gas-phase reaction La(NEt2)3 + NH3 → La(NH2)(NEt2)2 + HNEt2 by r²SCAN-D4//PBE0-D3(BJ) (remark: not checked against measurements) → reaction enthalpy at 298 K 6.0 kJ/mol
gas-phase reaction GaH2(OiPr) → GaH2(OH) + propene by r²SCAN-D4//PBE0-D3(BJ) (remark: not checked against measurements) → reaction enthalpy at 298 K 63.4 kJ/mol
gas-phase reaction iPr-dad → CH3CH(CH3)NCHCHNH + CH3CHCH2, iPr-dad: 1,4-diisopropyl-1,4-diazabutadiene by ωB97M-V//PBE0-D3(BJ) (remark: not checked against measurements) → reaction enthalpy at 298 K 92.3 kJ/mol
gas-phase reaction Hf(vinyl)Cl3 → HfHCl3 + C2H2 by PBE0-D3(BJ) (remark: not checked against measurements) → reaction enthalpy at 298 K 213.1 kJ/mol, reaction entropy at 298 K and 1 bar 131 J/(mol K)
gas-phase reaction AsH2(OtBu) → AsH + tBuOH by PBE0-D3(BJ) (remark: not checked against measurements) → reaction enthalpy at 298 K 123.5 kJ/mol, reaction entropy at 298 K and 1 bar 150 J/(mol K)
gas-phase ligand exchange Ru(dmpd)2 + Al(CH3)3 → Ru(dmpd)(CH3) + Al(dmpd)(CH3)2, dmpd: 2,4-dimethylpentadienyl by r²SCAN-D4//ωB97X-D3(BJ) (remark: not checked against measurements) → reaction enthalpy at 298 K 212.8 kJ/mol
gas-phase reaction of MoCl₅ with CH₃CH(CH₃)OH to form Mo(CH₃CH(CH₃)O)Cl₄ by proton transfer and HCl elimination by PBE0-D3(BJ)//ωB97X-D3(BJ) (remark: the same calculation in ωB97M-V missed its lab check on transition metals' reaction enthalpies) → reaction enthalpy at 298 K -50.7 kJ/mol
gas-phase reaction BH2OH → BH2O + H by ωB97M-V//PBE0-D3(BJ) in PySCF (remark: not checked against measurements) → reaction enthalpy at 298 K 416.2 kJ/mol
gas-phase reaction NiCl2 + NH3 → NiCl(NH2) + HCl by r²SCAN-D4//PBE0-D3(BJ) (remark: not checked against measurements) → reaction enthalpy at 298 K 83.8 kJ/mol
gas-phase reaction HMe-amd → CH3NC(CH3)NCH2 + H2, HMe-amd: N,N'-dimethylacetamidine by ωB97M-V//PBE0-D3(BJ) (remark: not checked against measurements) → reaction enthalpy at 298 K 139.8 kJ/mol
gas-phase reaction HfI4 + cyclo[OSiH2OSiH2] → Hf(OSiH2OSiH2I)I3, second reactant: a molecular model of a siloxane ring of two Si; surface modeled: silica by PW6B95-D3(BJ)//ωB97X-D3(BJ) (remark: not checked against measurements; the new group bends back onto the metal, which a surface may not allow; the bond is only partly broken in the product) → reaction enthalpy at 298 K -126.4 kJ/mol
gas-phase silylation Ta((CH3)3CN)(N(CH3)2)3 + Si2H6 → Ta((CH3)3CN)(N(CH3)2)2(SiH3) + SiH3N(CH3)2 by PW6B95-D3(BJ)//ωB97X-D3(BJ) (remark: not checked against measurements) → reaction enthalpy at 298 K 31.9 kJ/mol
gas-phase reaction Ca(OtBu)2 → Ca(OH)(OtBu) + Me2C=CH2 by ωB97M(2)//PBE0-D3(BJ) (remark: not checked against measurements) → reaction enthalpy at 298 K 65.4 kJ/mol
gas-phase reaction GaH2(tBu) → GaH + isobutane by ωB97M-V//PBE0-D3(BJ) (remark: not checked against measurements) → reaction enthalpy at 298 K 27.6 kJ/mol, Gibbs energy of reaction at 298 K and 1 bar -7 kJ/mol, Gibbs energy of reaction at 500 K and 1 bar -30 kJ/mol, Gibbs energy of reaction at 700 K and 1 bar -53 kJ/mol
gas-phase reaction CH3CH2OH → CH2OH + CH3 by r²SCAN+rVV10//PBE0-D3(BJ) (remark: not checked against measurements) → reaction enthalpy at 298 K 330.5 kJ/mol
gas-phase protolysis Ir(EtCp)(chd) + CH3OH → Ir(CH3O)(chd) + EtCpH, EtCpH: 1-ethylcyclopentadiene, chd: 1,3-cyclohexadiene by r²SCAN-D4//ωB97X-D3(BJ) (remark: the same calculation in ωB97M-V missed its lab check on transition metals' reaction enthalpies) → reaction enthalpy at 298 K 149.7 kJ/mol